Computed values

Formula & Space group & System & Theory & Result \\
\hline
C1 In1 Ti2 & R3m, No. 160 & - & DFT-LDA & volume 14 Å³/atom \\
In2 La3 Zn1 & P4/mmm, No. 123 & +2.25% biaxial strain in the (001) plane & GGA-PBEsol & density of states within about 0.2 eV of the Fermi energy 0.910 states/eV per atom; E_strained − E_unstrained 4.196 meV per atom; avg. in-plane stress (+ = tension) 1.072 GPa \\